Computed values

crystal & system & theory & remark & infrared intensity I_⊥ (per cell, field perpendicular to the surface plane) [km/mol] \\
\hline
hydroxylated (101) face of α-cristobalite SiO₂ with 4.9 OH nm⁻² present as single silanols & band of the Si-O stretch of OH bonded to Si (mixed with the motion of the slab's own bonds; the higher in wavenumber of 2 such; one mode per cell) at the reacting site after the step O-H* + Mo(NtBu)2(NMe2)2 → O-Mo(NtBu)2(NMe2)* + HNMe2, 1.6 nm² surface cell & r2SCAN+rVV10 & not checked against measurements; the product may have lower forms & 69 \\